[rev-vdW-DF2] the reaction BH3* → BH2* + H* on Co(0001) (remark: this method missed its lab check): intrinsic activation energy of the surface step, from the adsorbed reactant = 0.33 eV, transition-state energy relative to the gas-phase reactant = -2.01 eV
[RPBE//rev-vdW-DF2] reaction Al(Me-amd)(CH3)2* → Al(CH3)2* + Me-amd* on Al-terminated θ-CuAl2(001), Me-amd: N,N'-dimethylacetamidinate: intrinsic activation energy of the surface step, from the adsorbed reactant = 0.13 eV, transition-state energy relative to the gas-phase reactant = 0.13 eV